Simulation summary

Q: What does HSE06 give for Al1 Ba3 Ge1 Sn2 in No. 44 (uniaxial strain ε = -4.5% along [100])?
A: The volume is 34.1 Å³/atom.